compound & case & method & electron-phonon interaction constant lambda & conduction-electron mean free path at 300 K [nm] \\
\hline
anti-rutile Ti2N & uniaxial [110] strain of +1.6% & PBEsol & 0.335 & 6.016 \\
C15 MgCu2 & - & PBEsol & 0.225 & 19.31 \\